According to r2SCAN meta-GGA, tetragonal ScCoC2 (P4/nmm, no. 129) has a states at the Fermi level of 0.11 per eV per atom.
At the r2SCAN meta-GGA level, Mg2Al (C2/m) shows a states at the Fermi level of 0.39 per eV per atom.
At the r2SCAN+rVV10 level, monoclinic LaPd2Bi2 (P2_1/m, no. 11) shows a states at the Fermi level of 0.46 per eV per atom.
According to r2SCAN meta-GGA, trigonal HfTi3As2P2 (P3m1, no. 156) has a states at the Fermi level of 0.35 per eV per atom.
According to r2SCAN meta-GGA, hexagonal Ti2NiPtAl2 (P-6m2, no. 187) has a states at the Fermi level of 0.53 per eV per atom.
At the r2SCAN meta-GGA level, tetragonal Hf3NbZn12 (P4/mmm, no. 123) shows a states at the Fermi level of 0.53 per eV per atom.
At the r2SCAN meta-GGA level, orthorhombic Sc6Fe2Al (Immm, no. 71) shows a states at the Fermi level of 0.77 per eV per atom.
At the r2SCAN+rVV10 level, triclinic US4I (P-1, no. 2) shows a states at the Fermi level of 0.19 per eV per atom.
According to r2SCAN+rVV10, monoclinic Ba6PTe2Br3 (C2/m, no. 12) has a states at the Fermi level of 0.37 per eV per atom.
At the r2SCAN meta-GGA level, tetragonal MnFe2Ir (P4/mmm, no. 123) shows a states at the Fermi level of 0.47 per eV per atom.
At the r2SCAN meta-GGA level, orthorhombic Ag4InGa2 (Cmmm, no. 65) shows a states at the Fermi level of 0.32 per eV per atom.
According to r2SCAN meta-GGA, monoclinic IrPtB (P2_1/m, no. 11) has a states at the Fermi level of 0.40 per eV per atom.
At the r2SCAN meta-GGA level, rhombohedral ordered Sr0.5Ca0.5La (R3m, no. 160) shows a states at the Fermi level of 0.79 per eV per atom.
According to r2SCAN meta-GGA, CaCuAgSn2 (I-4m2) has a states at the Fermi level of 0.34 per eV per atom.
According to r2SCAN meta-GGA, monoclinic PdAl3 (P2_1/m, no. 11) has a states at the Fermi level of 0.28 per eV per atom.
At the r2SCAN meta-GGA level, trigonal La3Zn2Sn (P-3m1, no. 164) shows a states at the Fermi level of 0.86 per eV per atom.
At the r2SCAN meta-GGA level, cubic Hf2CoIr (Fm-3m, no. 225) shows a states at the Fermi level of 0.29 per eV per atom.
According to r2SCAN meta-GGA, orthorhombic Sc2Cu3 (Cmce, no. 64) has a states at the Fermi level of 0.90 per eV per atom.
According to r2SCAN meta-GGA, monoclinic Sc2Ru3Ga5 (C2/c, no. 15) has a states at the Fermi level of 0.45 per eV per atom.
According to r2SCAN meta-GGA, tetragonal Sc5Fe2Cu (I4/mcm, no. 140) has a states at the Fermi level of 0.72 per eV per atom.
According to r2SCAN meta-GGA, orthorhombic LaIr2P (Cmcm, no. 63) has a states at the Fermi level of 0.32 per eV per atom.
At the r2SCAN meta-GGA level, orthorhombic Ca6Au5Bi (Cmmm, no. 65) shows a states at the Fermi level of 0.48 per eV per atom.
According to r2SCAN meta-GGA, hexagonal CaPd2Au3 (P6/mmm, no. 191) has a states at the Fermi level of 0.26 per eV per atom.
According to r2SCAN meta-GGA, tetragonal Sc5Rh4Sn (P4/mmm, no. 123) has a states at the Fermi level of 0.30 per eV per atom.
At the r2SCAN+U level, NaNp2F8 (C2/m) shows a states at the Fermi level of 0.79 per eV per atom.
At the r2SCAN meta-GGA level, orthorhombic MnFeCo14 (Cmmm, no. 65) shows a states at the Fermi level of 0.83 per eV per atom.
According to r2SCAN meta-GGA, Ba3Ga4Ge4 (C2/m) has a states at the Fermi level of 0.26 per eV per atom.
At the r2SCAN meta-GGA level, orthorhombic Rb2AcF6 (Immm, no. 71) shows a states at the Fermi level of 0.92 per eV per atom.
According to r2SCAN+U, trigonal FeGaRuO6 (P-31c, no. 163) has a states at the Fermi level of 0.25 per eV per atom.
According to r2SCAN meta-GGA, Nb2PtAl3 (P63/mmc) has a states at the Fermi level of 0.22 per eV per atom.
At the r2SCAN meta-GGA level, cubic MgCu4In (F-43m, no. 216) shows a states at the Fermi level of 0.43 per eV per atom.
At the r2SCAN+rVV10 level, rhombohedral SrY6OsBr12 (R-3, no. 148) shows a states at the Fermi level of 0.22 per eV per atom.